DFT results

formula & space group & system & functional & result \\
\hline
CaMgS2 (calcium magnesium sulfide) & R-3m, no. 166 & in the SrMgS2 lattice & GW (G₀W₀@PBE) & theoretical Eg (direct) 4.510 eV \\
Sr2TiSnO6 & P4/mmm & at 4 GPa & DFT (LDA) & unit-cell parameter a 5.535 angstrom; unit cell dimension c 3.930 angstrom; calculated density 6.038 g/cm3; average nearest-neighbor distance 2.096 angstrom \\
Ba2FeVO6 (barium iron vanadium oxide) & P4/mmm, no. 123 & - & DFT (LDA) & enthalpy of formation -2.96 eV atom⁻¹ \\
ordered Al0.5Sc0.5N & P4/mmm, no. 123 & - & SevenNet-l3i5 (machine-learned potential) & enthalpy of formation -1.43 eV atom⁻¹ \\